isolated slab with 6 metal-atom layers built from bulk ferroelectric Pca21 Hf₀.₅Zr₀.₅O₂ in the (100) orientation, [001] polar axis, Hf and Zr on alternating atomic planes, H₂O adsorbed on both surfaces at 1 per 26 Å² each
functional: PBEsol on r2SCAN+rVV10 geometries
remark: the same calculation in r2SCAN+rVV10 missed its lab check
surface energy σ (mean of both faces, relative to the crystal and free H2O at 0 K): 0.35 J m-2
mean H₂O uptake energy per molecule, relative to the adsorbate-free film (negative if downhill): -1.901 eV

antipolar Pbca HfO₂ (100) slab in vacuum (6 cation layers), indexing cell 10.0 × 5.2 × 5.0 Å, biaxial strain: +1.5%, adsorbates: none
functional: HSE06 on r2SCAN+rVV10 geometries
remark: not checked against measurements; it may have no barrier to the lower form; only metastable
surface energy σ (mean of both faces, relative to the equally strained crystal): 1.85 J m-2
energy with respect to strain-free monoclinic bulk (P21/c): 600.8 meV per cation
abs. face-to-face vacuum-level offset: 0.00 eV

isolated slab with 7 metal-atom layers built from bulk ferroelectric Pca21 ZrO₂ in the (100) orientation, polar axis along c, clean surfaces
functional: PBEsol on r2SCAN+rVV10 geometries
remark: not checked against measurements
surface energy σ (mean of both faces): 1.46 J m-2
ΔE vs. bulk monoclinic (P21/c): 387.1 meV per cation
relative energy of the parent bulk polymorph, referenced to bulk monoclinic P21/c: 52.3 meV per cation
abs. face-to-face vacuum-level offset: 0.01 eV